DFT results

Calculations on a slab cut parallel to the (100) plane of CrP2 (~7 Å thick) with WC yield a density of states within about 0.2 eV of the Fermi level of 0.540 states/eV per atom.
With PET-OMAD-S (machine-learned potential), we obtain for As substituting for Si (5-fold site) in Y2NbIr4Si3 (P-4m2) (1 in 12) a substitution energy of 0.84 eV.
With r2SCAN, we obtain for Mg11MnB4N12 (Amm2) (far pair) (remark: doubtful: the cell, or its vacuum, may be too small for this result) an interaction energy of the pair (negative for attraction) of 0.052 eV.
With PBEsol, we obtain for a neutral C vacancy in Si5C (Cmc21, orthorhombic) (supercell of 60 atoms) a density of states within about 0.4 eV of the Fermi level of 0.107 states/eV per atom.
With PBEsol, we obtain for Nb on the Ti site in Zr3Ti3Ge2P (P-62m, hexagonal) (substitution level 1/9) a density of states within about 0.4 eV of the Fermi level of 0.520 states/eV per atom.
Calculations on a slab cut parallel to the (010) plane of Ag2Cu2TeO6 (approximately 9 Å thick, indexed in the ordered unit cell, with Co on the outermost Cu sites) with r2SCAN yield a net magnetic moment of 0.36 μB per atom.
Calculations on Mn5Fe3Co4Si4 (P-43m, cubic) with PBEsol (remark: doubtful) yield a net magnetic moment of 0.94 μB per atom.
With r2SCAN, we obtain for the (1 1 1) face of Ni6In2C (Fm-3m, cubic) (17.3 Å thick layer) a density of states within about 0.2 eV of the Fermi level of 0.588 states/eV per atom.